* gaseous WF6(NHMe2), name: (dimethylamine)hexafluorotungsten: ωB97M-V//ωB97X-D3(BJ) (remark: not checked against measurements) VIE 11.81 eV, adiabatic ionization energy (cation is a weakly bound complex of fragments) 8.59 eV, electron affinity (vertical) 1.73 eV, AEA to a weakly bound anionic complex of fragments 2.79 eV, VDE of the anion (dissociated into weakly bound fragments) 3.99 eV